Calculated properties

With SevenNet-0 (machine-learned potential), we obtain for orthorhombic Ca3Mg2In2 (Immm, No. 71) a Hill-averaged shear modulus G_H of 13.64 GPa, a Hill Young's modulus E_H of 35.85 GPa, a Poisson's ratio (Hill) of 0.315, a v_L (polycrystal) of 3.945 km s⁻¹, a S-wave velocity of the polycrystalline material of 2.051 km s⁻¹ and a Debye characteristic temperature from elastic data of 222.0 K.

Calculations on a rhombohedral LiCrSe2(11-20) slab (R-3m, No. 166) (14.6 Å film) with hybrid DFT (HSE06) yield an E_vac − E_CBM of 4.63 eV.